Calculated properties

r²SCAN predicts that Ge on Y's site next to a vacancy of O in cubic Y2O3 (Ia-3) (charge -3, on the Y site with 6 O at 2.25 to 2.33 Å) has a Bader charge of O (one atom 2.3 Å from the defect's centre) of -1.38 e, a Bader charge of Y (one atom 2.9 Å from the defect's centre) of 2.13 e, a Bader charge of Y (mean over 2 atoms 3.0 Å from the defect's centre) of 2.07 e, a Bader charge of O (one atom 3.1 Å from the defect's centre) of -1.45 e, a Bader charge of O (one atom 3.3 Å from the defect's centre) of -1.43 e and a Bader charge of O (one atom 3.4 Å from the defect's centre) of -1.43 e.